Simulation summary

We ran DFT-r2SCAN on Mn substituting for Ni at the Σ3 (112)[1-10] symmetric tilt grain boundary in CsCl-type NiAl (2.49 solute atoms per nm²) and found that its smallest distance between an manganese atom and any aluminum atom is 2.48 Å, its smallest distance between an manganese atom and any nickel atom is 2.79 Å, its Bader charge of the Mn solute is -0.68 e, its segregation-induced normal expansion of the grain boundary, relative to the undecorated boundary is 0.06 Å and its μ(Mn solute) is 3.18 μB.
When the L12 Al3Sc Σ5 (210)[001] symmetric tilt boundary with Mn replacing Sc (segregant areal density 0.89 nm^-2) is calculated with DFT-r2SCAN, the smallest distance between an manganese atom and any aluminum atom is 2.66 Å, the segregation-induced normal expansion of the grain boundary, relative to the undecorated boundary is 0.00 Å and the μ(Mn solute) is 3.38 μB.